First-principles data

SevenNet-l3i5+D3(BJ) (machine-learned potential) gives LiGaO2 [P4/mmm] (uniaxial strain ε = -0.8% along [001]) an E_strain of 0.778 meV atom⁻¹ and a longitudinal stress in uniaxial tension (+) or compression (−) of -3.750 GPa. rigid-ion Morse (force field) predicts that SnGeSi2O8 [P1] (uniaxial strain ε = -0.8% along [001]) has an E_strain of 0.476 meV atom⁻¹ and a longitudinal stress in uniaxial tension (+) or compression (−) of -1.065 GPa. LDA gives AlGa3N2P2 [P3m1] (+1.6% biaxial strain in the (0001) plane) (remark: doubtful: it includes the strain energy of another functional's geometry) an E_strain of 10.97 meV atom⁻¹. Stillinger-Weber (force field) gives 15R-ZnS [R3m] (-3.6% uniaxial strain along [11-20]) an E_strain of 7.675 meV atom⁻¹ and a longitudinal stress in uniaxial tension (+) or compression (−) of -4.170 GPa. PBEsol gives Zn2STe [P-4m2] ((001) in-plane biaxial strain of -3%, no out-of-plane cell relaxation) an E_strain of 21.49 meV atom⁻¹ and a direction-averaged in-plane stress σ_ip (positive for tension) of -4.797 GPa. r2SCAN+D3(BJ) predicts that a freestanding sheet of SnS2 (+1% uniaxial strain along the shortest lattice vector) has an E_strain of 0.890 meV atom⁻¹ and a 2D uniaxial stress σ (positive in tension) of 0.729 N/m. GFN1-xTB (tight binding) predicts that SnGe [R3m] ((0001) in-plane biaxial strain of +1.6%) has an E_strain of 4.745 meV atom⁻¹ and a direction-averaged in-plane stress σ_ip (positive for tension) of 1.519 GPa. PET-OMAD-S (machine-learned potential) predicts that Sn2PO4Cl [Ama2] ((001) in-plane biaxial strain of +1.6%) has an E_strain of 2.221 meV atom⁻¹ and a direction-averaged in-plane stress σ_ip (positive for tension) of 1.259 GPa. MACE-MPA-0 (machine-learned potential) predicts that Hf2NbTiO8 [P-42m] (uniaxial strain ε = +0.8% along [001]) has an E_strain of 0.790 meV atom⁻¹ and a longitudinal stress in uniaxial tension (+) or compression (−) of 2.898 GPa. SCAN gives K2Te [Fm-3m] (+3.6% shear strain between [001] and [110]) an E_strain of 1.281 meV atom⁻¹ and a shear stress of 0.251 GPa. PET-MAD-S 1.6 (machine-learned potential) predicts that a freestanding sheet of ZrSnS2Se2 (in-plane strain: +3%, biaxial) has an E_strain of 17.67 meV atom⁻¹ and an average in-plane stress (tensile positive) of 2.192 N/m. MACE-MPA-0 (machine-learned potential) predicts that InAl3P2As2 [Pmm2] ((010) in-plane biaxial strain of +1.5%) has an E_strain of 4.902 meV atom⁻¹ and a direction-averaged in-plane stress σ_ip (positive for tension) of 2.218 GPa.